DFT results

Compound	Symmetry	Theory	Result
Ca2AlWO6	P2_1/c	r²SCAN+U shifted to the HSE06 gap	refractive index at long wavelengths 2.15; electronic permittivity 4.60; refractive index at 589 nm 1.84; birefringence at long wavelengths 0.030; birefringence at 589 nm 0.184; onset of direct absorption at 1 per μm 1.70 eV
In2Te3	C2/m	r²SCAN+rVV10	elastic constant (C11) 67.6 GPa; elastic constant (C12) 15.1 GPa; elastic constant (C13) 18.2 GPa; elastic constant (C22) 49.2 GPa; elastic constant (C23) 14.1 GPa; elastic constant (C33) 56.9 GPa